DFT results

At the PW91 level, a (0 1 0)-oriented surface of ordered WSi<sub>1.5</sub>Ge<sub>0.5</sub> (space group Amm2) (4.6 Å thick layer) shows a WF of 4.7 eV.